Simulation summary

Q: What does r2SCAN give for In at the Cd position in cubic Li2CdPb in Fm-3m (1/8 substitution) (remark: doubtful)?
A: The average DOS within approximately ±0.4 eV of the Fermi level is 0.259 states/eV per atom.